DFT results

- CoRu3Si8 (R-3m, #166), on the lattice of CoNi3Si8: LDA density of states within about 0.4 eV of the Fermi energy 0.478 states/eV per atom
- Ge5Si2Sn5 (Cm, #8): GGA-PBE density of states within about 0.4 eV of the Fermi energy 0.109 states/eV per atom
- CN2Ta3 (C2/m, #12), +1% uniaxial strain along [100], other dimensions held: GGA-PBEsol density of states within about 0.4 eV of the Fermi energy 0.371 states/eV per atom, strain energy 1.538 meV atom⁻¹, applied uniaxial stress (σ > 0 for tension) 4.867 GPa
- MoN6Ta5 (P-6m2, #187), +1.2% biaxial strain in the (0001) plane: vdW-DF-C09 density of states within about 0.4 eV of the Fermi energy 0.168 states/eV per atom, strain energy 7.349 meV atom⁻¹, average in-plane normal stress (+ tensile, − compressive) 9.213 GPa